1. YScGa2N4 (Cm), at 9 GPa: HSE06 hybrid DFT calculated electronic band gap 2.55 eV
2. Zr2CrN3 (P-6m2), at p = 4 GPa: CHGNet 0.3.0 (machine-learned potential) volume 11.2 Å^3/atom
3. Ni4GeSi3 (Amm2), +1.5% biaxial strain in the (001) plane: MACE-MPA-0 (machine-learned potential) strain-induced change in total energy 4.443 meV atom⁻¹, direction-averaged in-plane stress σ_ip (positive for tension) 3.884 GPa
4. InAlP2 (P-4m2): rVV10 Voigt–Reuss–Hill shear modulus 37.67 GPa, VRH Young's modulus 95.78 GPa, elastic stiffness c11 128.9 GPa, elastic stiffness c12 28.89 GPa, elastic stiffness c13 52.86 GPa